First-principles data

the sodium thallide(110) surface (Pm-3m, No. 221) (8.1 Å film) was studied in vdW-DF2, where its E_vac − EF equals 2.92 eV.